Calculated properties

At the PBE0-D3(BJ)//ωB97X-D3(BJ) level, the protonolysis reaction BF(CH₃)₂(g) + HF(g) → BF₂CH₃(g) + CH₄(g) shows an enthalpy change of the reaction at 298 K of -146.5 kJ/mol. According to ωB97M-V//ωB97X-D3(BJ), the gas-phase protolysis Ru(CH3)Cp(CO)2 + CH3OH → Ru(CH3O)(CH3)(CO)2 + CpH (remark: this method missed its lab check on transition metals' reaction enthalpies) has an enthalpy change of the reaction at 298 K of 185.2 kJ/mol, a molar Gibbs energy change on reaction at 100 °C and a pressure of 1 bar of 175.1 kJ/mol, a molar Gibbs energy change on reaction at 200 °C and a pressure of 1 bar of 172.6 kJ/mol, a molar Gibbs energy change on reaction at 300 °C and a pressure of 1 bar of 170.1 kJ/mol and a molar Gibbs energy change on reaction at 400 °C and a pressure of 1 bar of 167.7 kJ/mol. According to PBE0-D3(BJ)//ωB97X-D3(BJ), the gas-phase oxidative addition Mo(C6H6)(CO)2 + SiH2Cl2 → MoH(SiHCl2)(C6H6)(CO)2 (remark: the same calculation in ωB97M-V missed its lab check on transition metals' reaction enthalpies; the bond is only partly broken in the product) has an enthalpy change of the reaction at 298 K of -173.5 kJ/mol. At the PBE0-D3(BJ)//ωB97X-D3(BJ) level, the WBr₄ + SiBrCl₃ abstraction channel of the gas-phase WBr₅ + SiCl₃ reaction (remark: the same calculation in ωB97M-V missed its lab check on transition metals' reaction enthalpies; strong spin-orbit coupling is left out) shows an enthalpy change of the reaction at 298 K of -191.1 kJ/mol. At the ωB97M-V//ωB97X-D3(BJ) level, the gas-phase ligand exchange RhH(CO)4 + SiH3N(CH3)2 → Rh(N(CH3)2)(CO)4 + SiH4 (remark: not checked against measurements) shows an enthalpy change of the reaction at 298 K of 145.7 kJ/mol, a molar Gibbs energy change on reaction at 100 °C and a pressure of 1 bar of 158.1 kJ/mol, a molar Gibbs energy change on reaction at 200 °C and a pressure of 1 bar of 161.8 kJ/mol, a molar Gibbs energy change on reaction at 300 °C and a pressure of 1 bar of 165.4 kJ/mol and a molar Gibbs energy change on reaction at 400 °C and a pressure of 1 bar of 169.1 kJ/mol. According to PW6B95-D3(BJ)//ωB97X-D3(BJ), the vapor-phase protolysis Si(CH₃)₃(N(CH₃)₂) + PH₃ -> CH₃N(CH₃)Si(CH₃)₂PH₂ + CH₄ has an enthalpy change of the reaction at 298 K of -29.5 kJ/mol. At the PW6B95-D3(BJ)//ωB97X-D3(BJ) level, Al(CH₃)₂Cl + SiF₄ → Al(CH₃)ClF + SiF₃CH₃ (gas-phase ligand exchange) (remark: not checked against measurements) shows an enthalpy change of the reaction at 298 K of -57.4 kJ/mol. According to PW6B95-D3(BJ)//ωB97X-D3(BJ), the gas-phase oxidative addition RhCl3 + Si2H6 → Rh(SiH3)2Cl3 (remark: the same calculation in ωB97M-V missed its lab check on transition metals' reaction enthalpies; a ground state's spin is unsure; a species has a lower, rearranged form; an atom bridges the metal and another atom in the product; a species is a high-lying triplet, not what would really form) has an enthalpy change of the reaction at 298 K of -116.2 kJ/mol. According to ωB97M-V//ωB97X-D3(BJ), the formation of Rh(NH₂)₂Cl₃ from RhCl₃ and N₂H₄ by gas-phase oxidative addition (remark: this method missed its lab check on transition metals' reaction enthalpies; a ground state's spin is unsure) has an enthalpy change of the reaction at 298 K of -121.4 kJ/mol, a molar Gibbs energy change on reaction at 100 °C and a pressure of 1 bar of -52.0 kJ/mol, a molar Gibbs energy change on reaction at 200 °C and a pressure of 1 bar of -34.3 kJ/mol, a molar Gibbs energy change on reaction at 300 °C and a pressure of 1 bar of -17.1 kJ/mol and a molar Gibbs energy change on reaction at 400 °C and a pressure of 1 bar of -0.4 kJ/mol. At the CCSD(T)//ωB97X-D3(BJ) level, the protonolysis reaction Ta(CH₃O)₂Cl₃(g) + CH₃OH(g) → Ta(CH₃O)₃Cl₂(g) + HCl(g) (remark: the same calculation in ωB97M-V missed its lab check on transition metals' reaction enthalpies) shows an enthalpy change of the reaction at 298 K of -14.4 kJ/mol. At the CCSD(T)//ωB97X-D3(BJ) level, the protonolysis reaction WHCl₅(g) + H₂(g) → WH₂Cl₄(g) + HCl(g) (remark: the same calculation in ωB97M-V missed its lab check on transition metals' reaction enthalpies) shows an enthalpy change of the reaction at 298 K of 13.4 kJ/mol. At the PW6B95-D3(BJ)//ωB97X-D3(BJ) level, the formation of CoH(CH₂CHCH₂)(CH₃O)(CO)₂ from Co(CH₂CHCH₂)(CO)₂ and CH₃OH by gas-phase oxidative addition (remark: the same calculation in ωB97M-V missed its lab check on transition metals' reaction enthalpies; a species has a lower, rearranged form; the path may end in a higher isomer of the product) shows an enthalpy change of the reaction at 298 K of 72.4 kJ/mol.